Computed values

Within HISS+SOC, barium zirconium selenide (Ba4Zr3Se10) (I4/mmm) is found to have a calculated direct band gap of 1.273 eV. Within r2SCAN, intermetallic TaIr2 (Fd-3m) is found to have an atomic volume of 15.8 Å^3/atom. ordered Ta0.5Nb0.5SnSe3Te (P3m1) was studied in rVV10, where its N(E) within ~0.4 eV of E_F equals 0.423 states/eV per atom. Within PET-OMat-S (machine-learned potential), lanthanum chromate(V) (I4_1/a) is found to have a bulk modulus B of 119 GPa. magnesium tin nitride (Cm) was studied in TPSS, where its atomic volume equals 14.3 Å^3/atom. Tl2SeCl4Br2 (I4/mmm) (+3% biaxial strain in the (001) plane) was studied in SCAN, where its electron effective mass equals 0.57 mₑ. Ni (Fm-3m) (-1.5% uniaxial strain along [111]) was studied in vdW-DF-cx, where its N(E) within ~0.2 eV of E_F equals 1.684 states/eV per atom, its mean Fermi velocity ⟨v_F⟩ equals 2.827 10⁵ m/s, its spin polarization near the Fermi level equals -79.78 %, its largest local spin magnetic moment μ_spin equals 0.611 μ_B, its strain energy equals 2.425 meV/atom and its uniaxial stress (tension positive) equals -4.629 GPa. When unstrained Ni (fcc, Fm-3m) is measured, the ordered moment is 0.6 μB (for Ni, 0 K, neutron diffraction). Within r2SCAN, scandium indium sulfide (Sc2InS) (R3m) (shear strain of +1.12% between the [0001] and [1-100] directions) is found to have a calculated band gap of 0.00 eV. Within HSE12s, TiV3SSe7 (Pm) is found to have a largest local spin magnetic moment μ_spin of 1.337 μ_B. Within PBEsol, manganese iron arsenide (Mn2FeAs) (F-43m) is found to have an E_f of -0.13 eV per atom. Pb3SeTe2 (C2/c) was studied in TASK, where its calculated direct band gap equals 1.527 eV. Within r2SCAN, MnB4 (Immm) is found to have a net spin moment of 0.13 μB per atom. Sr2PbH8 (C2/m) was studied in MACE-MPA-0 (machine-learned potential), where its atomic volume equals 15.6 Å^3/atom. C4H8I4Sn (P-42_1c) (+1% (110) biaxial strain) was studied in HSE06+D3, where its calculated band gap equals 4.24 eV. Within MS-PBEl, CoGe (P63/mmc) (started as P63/mmc) is found to have a N(E) within ~0.2 eV of E_F of 0.514 states/eV per atom and a mean Fermi velocity ⟨v_F⟩ of 5.140 10⁵ m/s. C6H9N3S2 (P2_1) (-2.4% (001) biaxial strain) was studied in r2SCAN+D3(BJ), where its electron effective mass equals 2.46 mₑ. ZrO2 (P42/nmc) (+0.75% shear strain between [100] and [001]) was studied in TASK, where its electron effective mass equals 0.86 mₑ. Mg3SeTe2 (I-4m2) was studied in PET-MAD-S 1.6 (machine-learned potential), where its E_f equals -1.20 eV per atom. BaFeSeO6 (P312) was studied in PBEsol, where its atomic volume equals 13.4 Å^3/atom. Within LDA (VWN), intermetallic Fe3Ni (P2/m) is found to have a N(E) within ~0.2 eV of E_F of 1.198 states/eV per atom, a mean Fermi velocity ⟨v_F⟩ of 2.488 10⁵ m/s, a spin polarization near the Fermi level of -25.23 % and a largest local spin magnetic moment μ_spin of 2.372 μ_B. FePdAs (P4/nmm) (on the lattice of FePdP) was studied in revTPSS, where its calculated band gap equals 0.00 eV. intermetallic HfAu4Ag (C2/m) was studied in HSE06, where its calculated band gap equals 0.00 eV. intermetallic Ta2Rh2In (I4/mmm) was studied in r2SCAN+D3(BJ)-ATM, where its E_f equals -0.48 eV per atom. intermetallic Ni3Ag2IrCu9 (Cm) was studied in PBEsol, where its density ρ equals 10.48 g/cc, its average distance from each atom to its closest neighbor equals 2.499 angstrom, its length of lattice vector a equals 4.534 angstrom, its cell parameter along the b axis equals 7.859 angstrom, its length of lattice vector c equals 10.39 angstrom and its ∠(a, c) of the conventional cell equals 98.35 deg. Within MS-B86bl, Sr2SiS4 (P2_1/m) is found to have an E_f of -1.60 eV per atom. Within N12-SX, ordered HgGaS1.5Se0.5 (R3m) is found to have a calculated direct band gap of 0.505 eV. Within HSE06, Pb2ZrTiN4 (P4mm) is found to have a density ρ of 8.301 g/cc, an average distance from each atom to its closest neighbor of 2.076 angstrom, a length of lattice vector a of 3.958 angstrom, a length of lattice vector c of 7.784 angstrom and an avg. 1NN shell distance (Pb site) of 3.010 angstrom. TiMnTe4 (C2/m) (at 6 GPa) was studied in r2SCAN+rVV10, where its net spin moment equals 0.56 μB per atom. intermetallic Mn2CoAl (F-43m) was studied in WC, where its largest local spin magnetic moment μ_spin equals 3.075 μ_B. alpha-cristobalite GeO2 (P41212) (+3.6% shear strain between [100] and [001]) was studied in DD-PBE0, where its calculated band gap equals 7.45 eV. In the lab, unstrained GeO2 (rutile, P42/mnm) shows an optical gap of 5.35 eV (direct-allowed transition). Within LDA, cubic lead scandium niobate is found to have an E_f of -2.61 eV per atom. CB4Cl6O (R3m) was studied in LDA, where its calculated band gap equals 3.78 eV.